DFT results

Q: What does RPBE at r2SCAN's lattice give for the C_Al–N_O pair in alpha-aluminium oxide (q = 0, point group C1)?
A: The bond length C-N (at the defect) is 1.298 Å.